| Crystal | Space group | Method | Formation energy [eV/atom] |
|---|---|---|---|
| tetragonal Ti3PdNi2 | P4/mmm, #123 | DFT-PBEsol | -0.42 |